r2SCAN run on NbMg2N3 (space group Cmc21) (remark: without LO-TO splitting) finished: highest optical phonon frequency at Γ = 833 cm-1
a fit to the RPA's screening (on r²SCAN's bands) run on CaLiSb (space group Pnma) finished: inverse screening radius = 1.15 Å⁻¹
r²SCAN+U run on Sr2Pb2CuFeO6 (space group Pnc2) finished: largest atom-resolved magnetic moment = 3.86 Bohr magnetons, spontaneous magnetization = 0.00 T, energy change from FM to the most stable non-FM ordering = -215 meV per magnetic atom
BSE on r²SCAN run on Ti2CeO6 (space group C2/c) finished: linear dichroism at the O 1s absorption edge = 2.33 Mb, BSE core-exciton binding energy of the first O K-edge peak = -0.9 eV
r²SCAN+U run on Mn7F16 (space group R-3) finished: formation energy per atom = -2.86 eV/atom
r2SCAN run on Sc4YSe6 (space group Cmcm) finished: mean atomic volume = 22.1 Å3/atom
r2SCAN run on Ga2Ag3Ca (space group Cmmm) finished: mean atomic volume = 19.5 Å3/atom
HSE06 run on ordered AgTe0.5S1.5 (space group Cc) finished: theoretical minimum vertical gap between the valence and conduction bands = 1.67 eV
r²SCAN+rVV10 run on Au2HgSiSe3S (space group Cm) finished: formation energy per atom = -0.19 eV/atom
phonons at Γ and the response to a field (r²SCAN) run on Na2SiSe3 (space group Cmc21) finished: static relative permittivity supplied to AMSET = 7.0, effective energy of the polar optical phonons = 29 meV
r²SCAN+rVV10 run on InRh2As (space group P21/c) finished: mass per unit volume = 9.79 g cm⁻³, energy above the convex hull of competing phases = 1 meV per atom, atomization energy per atom = 4.88 eV/atom, N(E_F) = 0.41 per eV per atom
r2SCAN run on WLa2N3 (space group Immm) finished: formation energy per atom = -1.30 eV/atom
r2SCAN run on Na2MgSiO4 (space group Pc) finished: formation energy per atom = -2.68 eV/atom
r2SCAN run on Na2Pt3Ge (space group R-3m) finished: formation energy per atom = -0.55 eV/atom
HSE06 run on In3ScS6 (space group R3) finished: net spin moment = 0.00 Bohr magnetons per atom
r²SCAN+D4 run on ordered Bi2Te2.5S0.5 (space group Cm) finished: formation energy per atom = -0.28 eV/atom
r2SCAN run on rock salt titanium carbide (space group Fm-3m) finished: λ⟨ω²⟩ (r2SCAN, with any SOC correction) = 688 meV², ω_log = 49.7 meV
r²SCANh run on takedaite (calcium orthoborate) finished: static k value = 10.0
r²SCAN+U, with HSE06's ε∞ run on MgMnF5 (space group C2/c) finished: frequency of the highest optical mode at the Γ point (LO–TO splitting included) = 757 cm-1
r²SCAN, with independent particles run on Sn4Ni3U3 (space group I-43d) finished: film extinction coefficient at 365 nm = 2.38, n (film, λ = 365 nm) = 3.00
rev-vdW-DF2 run on AuKS (space group Cmcm) finished: mass per unit volume = 5.48 g cm⁻³, energy above the convex hull of competing phases = -20 meV per atom
r2SCAN run on Be3Mn(112) (space group P4/mmm) finished: vacuum work function = 4.61 eV
r2SCAN run on Rh3Ni8 (space group C2/m) finished: formation energy per atom = 0.02 eV/atom
r²SCAN, from the optical spectrum run on La2GeSi2 (space group Cmcm) finished: Drude plasma frequency = 2.92 eV